| Compound | Space group | Case | Functional | Surface energy γ [J/m²] |
|---|---|---|---|---|
| A15 Mo₃Ge (211) surface | - | - | r²SCAN | 2.55 |
| γ-Nb4N3 | I4/mmm | (001) surface | GGA-PBE | 1.65 |
| B20 FeSi (100) surface | - | - | r²SCAN | 2.07 |
| monoclinic ScHf₁₀N₁₂ (201) surface | No. 12 | - | r²SCAN | 1.97 |
| CaCu5-type LaCu₅ (10-10) surface | - | - | r²SCAN | 1.22 |
| Hf2Cd | I4/mmm | (001) surface | r2SCAN+rVV10 | 1.65 |
| HfZrReCu | F-43m | (111) surface | r2SCAN+rVV10 | 2.31 |
| monoclinic BeCN₂ (001) surface | No. 14 | - | r2SCAN+rVV10 | 0.46 |
| PdPtSi3 | P63mc | (10-10) surface | r²SCAN | 1.10 |
| C15 ZrW₂ (110) surface | - | - | r²SCAN | 3.19 |
| CsPt2B2 | I4/mmm | (001) surface, another cut | r2SCAN+rVV10 | 0.80 |
| Si(NH2)N | Pca21 | (010) surface | r2SCAN+rVV10 | 0.19 |
| tetragonal Pt₅GaP (112) surface | No. 123 | - | r²SCAN | 1.47 |
| cubic LaPd₃B (111) surface | No. 221 | - | r2SCAN+rVV10 | 1.14 |
| monoclinic Be₂(BO₃)(OH) | No. 4 | (110) surface plane | r2SCAN+rVV10 | 1.13 |
| orthorhombic YPd₂Si (101) surface | No. 62 | - | r²SCAN | 1.43 |